Cu(cyclo[CH2CH2CHCHCH2CHCHCH]) adsorbed on Al/Cu-terminated θ-CuAl2(101)
functional: rev-vdW-DF2
net Bader charge on the adsorbate: -1.29 e
work function change on adsorption (one adsorbate per 1.41 nm²): -0.48 eV
highest harmonic wavenumber of the adsorbate: 3055 cm-1

Al2O3-on-GaN heterostructure with (0001) substrate orientation, N atom (bonded to 1 N at 1.26 Å and 2 Ga at 2.02 to 2.08 Å; 1.6 Å from the defect's centre; 5.7 Å into the GaN from the interface at the N face (000-1) of GaN) at a Ga vacancy (charge +3; 4.2 Å into the GaN from the interface at the N face (000-1) of GaN) in a stack
functional: PBEsol ΔSCF on HSE06 geometries
remark: atoms' shifts narrowly missed their lab check; one small model of the interface; the glass has partly ordered; atoms move off their sites; not converged with the cell's size
core-level N 1s binding-energy shift (relative to the same atom without the defect): 2.29 eV
initial-state part of the N 1s shift (relative to the same atom without the defect): 2.52 eV

HZO [#7], Si on the Hf site complexed with an O-site vacancy, polar orthorhombic phase, Hf and Zr in alternate (001) planes, charge -2, at a 3-fold site of O, C1 symmetry
functional: HSE06 at r2SCAN's lattice
mean distance from Si to 2 O neighbours (for the defect's Si): 1.730 Å

Cl-covered Rh(111) at a coverage of 1.3 Cl atoms/nm², starting from the clean surface, 0.75 nm² cell
functional: r2SCAN+rVV10
remark: its electronic state is in doubt; r2SCAN+rVV10's magnetism here may be an artefact; this method missed its lab check on level shifts
work function: 5.21 eV
change in work function from the unmodified surface: -0.03 eV

polar orthorhombic (Pca21) HfO2 with Be on 3.12% of the cation sites and compensating vacancies on 1.56% of the O sites, (111) film at +2% biaxial strain, one quasi-random Hf31BeO63 cell, lowest unconstrained path found for polarization reversal in 32 formula units
functional: r2SCAN+rVV10
remark: not checked against measurements
switching barrier: 37.9 meV per formula unit

bare a-InGaZnO4, etch step Br2(g) → Br (on 1 In and 1 Zn) + Br (on 1 O) (Br2 breaking its Br-Br bond), 1.16 nm² cell
functional: HSE06-D3(BJ)//r2SCAN+rVV10
remark: not checked against measurements; one patch of a glass that a learned potential made
adsorption energy before reaction (negative if bound): -1.39 eV

Mg diffusion along the Σ17 (410)[001] symmetric tilt grain boundary in fcc Cu
functional: r2SCAN
remark: this method missed its lab check
migration barrier of the pair of substitutional Mg and a vacancy on Cu sites (along [001]): 1.27 eV
migration barrier of the pair of substitutional Mg and a vacancy on Cu sites (along [1-40]): 1.79 eV

monoclinic zirconium dioxide, Hg on the Zr site, charge -1, spin 1/2, about C1 symmetry, nucleus: Zr with 7 O at 2.06 to 2.29 Å, 2.11 Å from the atom with the most spin
functional: HSE06
remark: this charge is never the stable one
quadrupole coupling eQVzz/h of ⁹¹Zr: -24.3 MHz
field-gradient asymmetry η: 0.62
net spin on the atom (in its Voronoi cell): -0.005 electrons
net s spin on the atom (in its PAW sphere): -0.001 electrons
net d spin on the atom (in its PAW sphere): -0.004 electrons

clean Co(0001) surface, surface Co atom (bonded to 9 Co, and to 2 C of the adsorbate; 0.2 Å above the adsorbate-free surface's top heavy atom) beside intact adsorbed Mo(C6H6)2, coverage 1.19 per nm²
functional: PBEsol ΔSCF on r2SCAN+rVV10 geometries
remark: its lab check passed, but had no case like this; partly dissociated, with a bond stretched by over 18%; about the mean of a spin-split line
core-level Co 2p3/2 binding-energy shift (relative to the substrate's own line): -0.17 eV

rutile germania [#136], W on the Ge site, charge +1, 1 unpaired electron
functional: PBEsol
on-site force constant of W (softest direction): 31.9 eV/Å²
on-site force constant of W (intermediate direction): 34.3 eV/Å²
on-site force constant of W (stiffest direction): 53.3 eV/Å²

La/P co-substituted Hf0.5Zr0.5O2 (monoclinic, P21/c) with cation fractions of 3.12% and 3.12%, respectively, stress-free, one quasi-random Hf15Zr15LaPO64 cell
functional: LDA
remark: not checked against measurements
mean optical permittivity: 5.07

non-crystalline Ga2O3, O atom (bonded to 3 Ga; 3.46 Å from the defect) at interstitial H (charge -1; as H on metal; nearest metals Ga at 1.6 Å, Ga at 1.8 Å, Ga at 3.3 Å, Ga at 3.3 Å and Ga at 3.4 Å)
functional: LAK on r2SCAN geometries
remark: such values missed their lab check; a learned potential made the glass; usually not the lowest form at this charge
quadrupole coupling C_Q of ¹⁷O: 5.23 MHz

4H-SiC(000-1), otherwise H-terminated, reaction H2O(g) → OH* + H* (dissociative adsorption) at two neighbouring top atoms (bare C and bare C), 0.98 nm² cell
functional: transition-state theory on rev-vdW-DF2//r2SCAN+rVV10
remark: r2SCAN+rVV10 missed its lab check on barriers; a lower path may exist; a spin crossing wasn't calculated
log10 of the rate of crossing the barrier in s⁻¹ (from the gas at 1 Torr, per free site, 1100 °C): 2.3
log10 of the rate of crossing the barrier in s⁻¹ (from the gas at 1 Torr, per free site, 1350 °C): 2.6
log10 of the rate of crossing the barrier in s⁻¹ (from the gas at 1 Torr, per free site, 1600 °C): 2.8

Sr-doped polar orthorhombic HfO2 (Pca2₁) with Sr on 6.25% of cation sites and charge-compensating vacancies on 3.12% of O sites, (111) film at -2% biaxial strain, one quasi-random Hf30Sr2O62 cell, uniform polarization reversal with oxygen crossing the cation planes, through Pbcm
functional: r2SCAN
remark: the same calculation in r2SCAN+rVV10 missed its lab check; real films switch at far lower fields
intrinsic coercive field from the path's steepest slope (forward): 16.7 MV/cm
intrinsic coercive field from the path's steepest slope (backward): 19.5 MV/cm

rhombohedral bismuth(III) telluride [#166], W on the Bi site
functional: r2SCAN+rVV10 with HSE06 band edges
remark: a charge may not be stable; this method missed its lab check on levels
zero phonon line (electron capture at charge +1): 0.57 eV
relaxation energy (electron capture at charge +1): 0.09 eV
emission width at 300 K (electron capture at charge +1): 0.16 eV

alpha-aluminum oxide, Ga on the Al site complexed with Si on the Al site, charge -1, atom: O with 1 Si at 1.79 Å and 2 Al at 1.82 to 1.86 Å, 1.8 Å from the defect
functional: HSE06 ΔSCF on r2SCAN geometries
remark: such values missed their lab check
core-level O 1s binding-energy shift (relative to the perfect crystal): -0.66 eV

pentatitanium trisilicide [#193], Ge diffusion by exchange with a vacancy, starting from Ge on Ti's site and a vacancy of Ti, whose lowest pair has Ge moved to Si's site
functional: r2SCAN
remark: not checked against measurements; an upper bound; activation energies built on it missed their lab check
migration barrier (along [001]): 2.45 eV
upper bound on the migration barrier (in all three dimensions): 2.70 eV

α-cristobalite SiO2(101) at a hydroxyl coverage of 4.9 nm⁻² (one OH per silanol Si), reaction La-O-H* + SiCl4 → La-O-SiCl3* + HCl (next cycle's ligand exchange; following O-H* + LaCp3 → O-La(C5H5)2* + CpH and then O-La(C5H5)2* + H2O → O-La(C5H5)(OH)* + CpH and then O-La(C5H5)(OH)* + H2O → O-La(OH)2* + CpH; the grafted La is bonded to two O and two OH of the surface), 1.63 nm² cell
functional: r2SCAN+rVV10
remark: the starting surface has a lower form
theoretical gap of the thin slab with its surface states (before the step): 5.70 eV
theoretical gap of the thin slab with its surface states (after the step, with any gaseous product gone): 5.72 eV

the gas-phase ligand exchange MoF5 + SiCl4 → MoClF4 + SiCl3F
functional: ωB97X-D3(BJ)
reaction entropy at 298 K and 1 bar: 4.5 J/(mol K)
zero-point contribution to the reaction enthalpy: 2.2 kJ/mol

amorphous HfO2 bearing 6.7 OH groups per square nanometer, surface O atom (bonded to H and Hf, and to Si of the adsorbate; donating an H bond to Cl; 0.1 Å below the adsorbate-free surface's top heavy atom; one of 2 alike) beside intact adsorbed Si2Cl6, coverage 0.84 per nm²
functional: r2SCAN on r2SCAN+rVV10 geometries
remark: one small patch, and a learned potential made the glass; at best metastable, as a reacted form is lower
Bader charge of O (ground state): -1.43 e
Bader charge of O (with the core hole, counting its charge): -0.89 e
range of the initial-state O 1s shifts over the like atoms (highest less lowest): 0.27 eV

elementary step Zn(C2H5)2* → Zn(C2H5)* + C2H5* on Ir(111) at an Cl precoverage of 6.8 nm⁻², 1.03 nm² cell
functional: harmonic transition-state theory on rev-vdW-DF2
remark: this method missed its lab check on clean surfaces' barriers; the saddle is mainly another motion than the bond's breaking; may be too fast, as any rise to the separated fragments isn't counted
log10 of the reaction probability per collision from the gas (300 °C, if the layer doesn't block it): 0.0

amorphous In-Zn oxide (In:Zn = 1:2), O atom (bonded to 1 In and 3 Zn; 3.14 Å from the defect) at an O vacancy holding one H (charge +1; as H on metal; the missing O was bonded to 4 Zn; nearest metals Zn at 1.9 Å, Zn at 1.9 Å, Zn at 2.4 Å, Zn at 3.1 Å and Zn at 3.2 Å)
functional: r2SCAN
remark: such values missed their lab check; a learned potential made the glass
quadrupole coupling C_Q of ¹⁷O: 3.22 MHz
field-gradient asymmetry η: 0.59

glassy La2Si2O7, reaction Si-O + H2S → Si-SH + H-O of one molecule with one Si-O bond, at one 1.61 Å bond picked for a low transition state, with the attacked Si bonded to 4 O, and the leaving O to 1 Si and 2 La at angles of 99° and 109° to the bond, before the molecule comes
functional: r2SCAN+rVV10
remark: a learned potential made the glass
Bader charge of the attacked Si: 3.21 e
Bader charge of the leaving O: -1.52 e

GaN [P63mc], B on Ga's site at the threading edge (a-type) dislocation, Burgers vector 1/3⟨11-20⟩, line along [0001], glide plane (1-100), core structure: 8 ring, one defect per 10.4 Å of line
functional: r2SCAN
remark: this method missed its lab check in Si
binding energy to the dislocation (positive if they attract, Fermi level 0.5 eV above the valence band): 3.69 eV
binding energy to the dislocation (positive if they attract, Fermi level 2.03 eV above the valence band): 3.69 eV